Calculated properties

H3 Mn1 Na1 (#221), (111) in-plane biaxial strain of +1.5%, no out-of-plane cell relaxation; MS2 (remark: not the ground state); maximum atom-resolved spin moment: 4.014 μ_B
RuNi (R-3m); DFT-PBE; enthalpy of formation: 0.16 eV per atom
Co3Ni3PdZn (P4mm), -0.5% biaxial strain in the (110) plane; DFT-PBEsol; magnetic moment: 0.87 Bohr magnetons per atom
Pt3Cu5 (P2/m); SevenNet-0 (machine-learned potential); volume per atom: 13.5 Å3/atom
ordered Zr₀.₅Ti₀.₅TaSi (#38); DFT-PBEsol; electronic density of states near the Fermi level (within about 0.2 eV): 0.865 states/eV per atom
CaAsO3 (Fm-3m); SevenNet-l3i5 (machine-learned potential) (remark: without LO-TO splitting); top zone-centre optical mode: 660 cm-1
Ga1 N2 Y1 (#156); DFT (r2SCAN); average electronic part of the relative permittivity: 6.564
Lu1 O7 Si2 Y1 (#5); DFT (r2SCAN); hole eff. mass (directional harmonic avg.): 2.548 m_e
Sr3ZrTi2O9 (P4/mmm), +2.4% biaxial strain in the (001) plane; MACE-MPA-0 (machine-learned potential); volume per atom: 13.6 Å3/atom
F6 Li1 P1 (#148); DFT-PBEsol; ε(0): 5.3
Hf1 O8 V2 W1 (#65), NM calculation; DFT (LDA); electronic density of states near the Fermi level (within about 0.4 eV): 0.767 states/eV per atom
SnO, sheet, -3% uniaxial strain along a shortest lattice vector; HSE06@PBE; IP: 6.08 eV